With r²SCAN, we obtain for CaO₉Sr₂Ti₃ (Pm, monoclinic) an n-type DOS effective mass of 1.3 m_0, a NC (300 K) of 3.5e+19 cm^-3, a gap to the next-higher conduction band of 0.02 eV, a hole eff. mass of 2.8 m_0, a valence-band density-of-states effective mass of 6.1 m_0 and a hole effective density of states (Nv) at 300 K of 3.7e+20 cm^-3.
With r²SCAN+rVV10, we obtain for LiPuSe₃Sr (P2₁/m, monoclinic) an n-type DOS effective mass of 12 m_0, a NC (300 K) of 9.8e+20 cm^-3, an energy difference from the first conduction band to the next with the same spin of 0.00 eV, an E_CBM(opposite spin) − E_CBM of 0.63 eV, a hole eff. mass of 0.60 m_0 and a valence-band density-of-states effective mass of 0.91 m_0.